Simulation summary

r²SCAN run on FeAl (Imma, #74) finished: crystal density = 5.39 g/cm3, formation energy ΔE_cp relative to the most competing phases = 4 meV atom⁻¹, cohesive energy E_c = 4.37 eV per atom, DOS(E_F) = 0.41 per eV per atom; vs measured: FeAl (Pm-3m): density 5.6 g/cm³
r2SCAN+rVV10 run on ordered SiSe1.5S0.5 (P21, #4) finished: crystal density = 3.48 g/cm3, formation energy ΔE_cp relative to the most competing phases = 5 meV atom⁻¹, cohesive energy E_c = 4.02 eV per atom
r²SCAN run on TiWAs4 (C2/m, #12) finished: crystal density = 8.52 g/cm3, formation energy ΔE_cp relative to the most competing phases = -40 meV atom⁻¹, cohesive energy E_c = 4.45 eV per atom, DOS(E_F) = 0.04 per eV per atom
GGA-PBEsol run on fergusonite YNbO4 (C2/c, #15) finished: crystal density = 5.63 g/cm3, formation energy ΔE_cp relative to the most competing phases = -102 meV atom⁻¹; vs measured: density 5.57 g/cm³ (β-fergusonite, calculated from cell)
r2SCAN+rVV10 run on CsPt2Te3 (R-3m, #166) finished: crystal density = 7.72 g/cm3, formation energy ΔE_cp relative to the most competing phases = -35 meV atom⁻¹, cohesive energy E_c = 4.10 eV per atom
r2SCAN+D4 run on Li2YBiTe (R-3m, #166) finished: crystal density = 5.31 g/cm3, formation energy ΔE_cp relative to the most competing phases = 184 meV atom⁻¹
r²SCAN run on CoSn2Ge (Cmce, #64) finished: crystal density = 8.07 g/cm3, formation energy ΔE_cp relative to the most competing phases = 153 meV atom⁻¹, cohesive energy E_c = 3.68 eV per atom, DOS(E_F) = 0.37 per eV per atom
r2SCAN+rVV10 run on ordered Cd0.8Zn0.2Se (R3m, #160) finished: crystal density = 5.56 g/cm3, formation energy ΔE_cp relative to the most competing phases = 17 meV atom⁻¹, cohesive energy E_c = 2.77 eV per atom
r²SCAN run on Fe3Pt (Pm-3n, #223) finished: crystal density = 11.42 g/cm3, formation energy ΔE_cp relative to the most competing phases = -2 meV atom⁻¹, cohesive energy E_c = 5.13 eV per atom, DOS(E_F) = 0.51 per eV per atom
r²SCAN run on LiYCuAl (F-43m, #216) finished: crystal density = 4.53 g/cm3, formation energy ΔE_cp relative to the most competing phases = 7 meV atom⁻¹, cohesive energy E_c = 3.65 eV per atom, DOS(E_F) = 0.11 per eV per atom
r²SCAN run on Ti7N8 (Fm-3m, #225) finished: crystal density = 5.01 g/cm3, formation energy ΔE_cp relative to the most competing phases = 27 meV atom⁻¹, cohesive energy E_c = 6.57 eV per atom, DOS(E_F) = 0.33 per eV per atom
r²SCAN run on CaBi2O6 (P-31m, #162) finished: crystal density = 6.94 g/cm3, formation energy ΔE_cp relative to the most competing phases = 28 meV atom⁻¹, cohesive energy E_c = 4.11 eV per atom